DFT results

| formula | space group | system | theory | remark | result | experimental value |
|---|---|---|---|---|---|---|
| VO | No. 221 | with the lattice vectors of NbO | DFT-r2SCAN | - | density of states within about 0.2 eV of the Fermi energy 0.677 states/eV per atom; spin polarisation of the electronic states near the Fermi level 58.77 %; largest atomic spin magnetic moment 0.296 μB | - |
| AuHgPb8 | C222 | -1.5% biaxial strain in the (010) plane | MACE-MPA-0 (machine-learned potential) | - | E_strain 0.590 meV atom⁻¹; average in-plane stress (tensile positive) -0.212 GPa | - |
| In2ScAlO6 | No. 123 | under 10 GPa pressure | DFT-PBEsol | - | density of states within about 0.2 eV of the Fermi energy 0.304 states/eV per atom | - |
| Cd4SnS3Te2 | No. 107 | - | DFT-PBE | - | density of states within about 0.2 eV of the Fermi energy 0.169 states/eV per atom | - |
| TiSnSi2O8 | Pmmm | - | DFT-r2SCAN | doubtful: it includes the strain energy of another functional's geometry | formation energy per atom -2.64 eV atom⁻¹ | - |
| Pt4AgCuIn2 | No. 123 | -4.5% strain applied along the [110] axis | DFT-PBEsol | - | density of states within about 0.2 eV of the Fermi energy 0.253 states/eV per atom | - |
| LiBS2 | No. 156 | -1% strain applied along the [0001] axis | DFT (LDA) | - | V/N 14.2 Å³/atom | - |
| hcp Re | - | - | DFT (LDA) | - | density of states within about 0.2 eV of the Fermi energy 0.772 states/eV per atom | - |
| TaNb2VO10 | No. 81 | biaxially strained by -3.6% in the (001) plane | DFT-PBE | - | calculated direct band gap 2.418 eV | - |
| CaReH9 | P63/mmc | - | PET-OMat-S+D3(BJ) (machine-learned potential) | - | V/N 8.0 Å³/atom | - |
| GeS2 | No. 72 | biaxially strained by +2.4% in the (001) plane, cell otherwise fixed | rVV10 | - | calculated band gap 1.57 eV | unstrained GeS2 (amorphous): optical gap = 3.15 eV |
| InGa2AlO6 | No. 8 | biaxially strained by +1.5% in the (001) plane | DFT-PBE | - | V/N 11.9 Å³/atom | - |
| LiMg2Cd3O8 | No. 160 | - | SevenNet-0 (machine-learned potential) | - | arithmetic mean of the Voigt and Reuss shear moduli 24.20 GPa; E_VRH 65.96 GPa; elastic stiffness coefficient c11 119.3 GPa; elastic stiffness coefficient c12 68.84 GPa; elastic stiffness coefficient c13 59.86 GPa; elastic stiffness coefficient c33 109.0 GPa | - |
| BaPbO2 | No. 123 | - | DFT-r2SCAN | - | compression modulus 88 GPa | - |
| CoPt2NiSi4 | Pm | - | MACE-MPA-0 (machine-learned potential) | - | arithmetic mean of the Voigt and Reuss shear moduli 80.77 GPa; E_VRH 211.4 GPa; Poisson's ratio from the Hill-averaged bulk and shear moduli 0.309; longitudinal sound velocity vl (polycrystalline) 5.545 km/s; polycrystalline shear wave velocity 2.916 km/s; elastic-constant Debye temperature TD 407.2 K | - |
| MgCdSe2 | No. 122 | - | DFT (LDA) | - | V/N 26.1 Å³/atom | - |
| WO2Cl2 | Pmc21 | -1% uniaxial strain along [100] | rev-vdW-DF2 | doubtful | effective mass of electrons 0.67 m_e | - |
| ZrNbSi2 | No. 26 | - | WC | - | density of states within about 0.2 eV of the Fermi energy 0.464 states/eV per atom | - |
| Ge3Si7 | No. 8 | +1.2% strain applied along the [100] axis | Tersoff (force field) | - | V/N 20.9 Å³/atom | - |
| HfSnO4 | No. 166 | - | PBE0@PBE | - | calculated band gap 4.24 eV | - |
| BiMnTe3 | C2/m | - | rev-vdW-DF2 | - | mass density 7.177 g cm⁻³; mean nearest-neighbour distance 2.760 angstrom; lattice parameter along the a axis 7.323 angstrom; lattice parameter b 12.53 angstrom; cell length c 6.833 angstrom; conventional unit-cell parameter β 107.3 degrees | - |
| Hf2TiS5Se | - | ultrathin sheet | DFT-PBEsol | - | ionization potential (IP) 5.95 eV | - |
| cubic Ti2C | - | biaxially strained by -3% in the (001) plane, cell otherwise fixed | SevenNet-0 (machine-learned potential) | - | E_strain 22.07 meV atom⁻¹; average in-plane stress (tensile positive) -9.245 GPa | - |
| InGaSeTe | No. 164 | biaxially strained by +2% in the (0001) plane, cell otherwise fixed | optB88-vdW | - | E_strain 5.913 meV atom⁻¹; average in-plane stress (tensile positive) 1.454 GPa | - |